PBE+D3(BJ) run on ordered MoS₁.₅Se₀.₅ [Pmn2₁], ultrathin sheet, thickness of 2 layers finished: energy of cleavage = 0.56 J m⁻²
PBEsol run on wurtzite SiGe [P63mc], (11-20) surface, 11.9 Å film, hydrogen-capped finished: E_vac − E_CBM = 3.40 eV
PBEsol run on Hf₃O₈Si [Immm] finished: computed E_gap = 2.68 eV
r2SCAN run on lutetium oxide fluoride [R3̄m], (0001)-oriented surface, t_film = 12.4 Å finished: valence band maximum below the vacuum level = 6.76 eV
r2SCAN run on AlC₂Ta₃ MAX phase, Ta-site W (6-fold site), x_W = 16.7% finished: lattice parameter a = 3.084 angstrom, unit cell dimension c = 19.13 angstrom, ⟨d⟩ from the doped site to its 6 NNs = 2.185 angstrom, per-atom volume change ΔV/V_0 = -0.848 %
PBEsol run on MoRu7 [Cmm2] finished: lattice parameter a = 5.416 angstrom, unit-cell parameter b = 8.546 angstrom, unit cell dimension c = 4.684 angstrom
PBEsol run on BiFe₂LaO₆ [R3] finished: lattice parameter a = 5.474 angstrom, unit cell dimension c = 13.08 angstrom
r2SCAN+rVV10 run on orthorhombic copper diselenide, (010)-oriented surface, t_film = 9.3 Å (remark: doubtful: it includes the strain energy of another functional's geometry) finished: surface formation energy = 0.44 J m⁻²
PBEsol run on WSiC2 [R3m], (11-20) surface, 9.3 Å film finished: surface formation energy = 2.19 J m⁻²
PBEsol run on CuPt-ordered GaAlAs2 [R3m], (11-20) surface, 12.0 Å film finished: surface formation energy = 0.76 J m⁻²
PBEsol run on ordered In₀.₅Al₀.₅N [P3m1], (112̄0)-oriented surface, t_film = 8.3 Å finished: computed E_gap = 1.01 eV [experimental value: In0.5Al0.5N (alloy, wurtzite, P63mc): optical gap 2.56 eV (film, sputtered on sapphire, degenerate n-type 10^20-10^21 cm-3, Burstein-Moss shifted)]
r2SCAN run on In2Al2GaAs4Sb [Cm] finished: average bond length from Ga to its 4 closest atoms = 2.492 angstrom, average bond length from Al to its 4 closest atoms = 2.535 angstrom
PBE+D3(BJ) run on ordered Sn₂.₅Ge₂.₅H₂, ultrathin sheet finished: computed direct band gap = 0.329 eV
PBE run on Al₃As₃Ga₂P₂ [Imm2], (100)-oriented surface, t_film = 8.0 Å finished: E_vac − E_CBM = 4.12 eV
MACE-MPA-0 (machine-learned potential) run on Ga4N3As [Pmm2] finished: mean atomic volume = 14.0 A^3/atom
PBEsol run on ordered Cs₀.₅Rb₀.₅O [Imm2], (100)-oriented surface, t_film = 10.5 Å finished: surface formation energy = 0.39 J m⁻²